rev-vdW-DF2 gives the reaction CH3N(CH2)CH3* + O* → CH3N(CH)CH3* + OH* on the Ru(0001) surface a carbon-hydrogen distance in the activated complex (bond being broken) of 1.61 angstrom, a length of the forming H-O bond in the transition state of 1.31 angstrom, a modulus of the imaginary harmonic frequency of the transition structure on a rigid slab of 1563 cm⁻¹, a net Bader charge on the adsorbate in the activated complex of -0.93 e and a ZPVE correction to the forward barrier height of -0.15 eV.
rev-vdW-DF2 predicts that the reaction C2H5* + O* → C2H4* + OH* on Mo(321) has a carbon-hydrogen distance in the activated complex (bond being broken) of 1.58 angstrom, a length of the forming H-O bond in the transition state of 1.23 angstrom, a modulus of the imaginary harmonic frequency of the transition structure on a rigid slab of 1382 cm⁻¹, a net Bader charge on the adsorbate in the activated complex of -1.40 e and a ZPVE correction to the forward barrier height of -0.15 eV.
rev-vdW-DF2 gives the reaction cyclo[CCH2CH2CHCHCH2CH2CH]* + O* → cyclo[CCH2CH2CHCCH2CH2CH]* + OH* on Ir(111) a carbon-hydrogen distance in the activated complex (bond being broken) of 1.29 angstrom, a length of the forming H-O bond in the transition state of 1.32 angstrom, a modulus of the imaginary harmonic frequency of the transition structure on a rigid slab of 1226 cm⁻¹, a net Bader charge on the adsorbate in the activated complex of -0.78 e and a ZPVE correction to the forward barrier height of -0.17 eV.
rev-vdW-DF2 predicts that the reaction CHCHCHCHCHCHO* + O* → CHCHCHCHCHCO* + OH* on the Rh(111) surface has a carbon-hydrogen distance in the activated complex (bond being broken) of 1.51 angstrom, a length of the forming H-O bond in the transition state of 1.15 angstrom, a modulus of the imaginary harmonic frequency of the transition structure on a rigid slab of 1164 cm⁻¹, a net Bader charge on the adsorbate in the activated complex of -1.18 e and a ZPVE correction to the forward barrier height of -0.17 eV.